Computed values

UNiAs2 (P4/nmm) by r²SCAN → computed bandgap energy 0.0 eV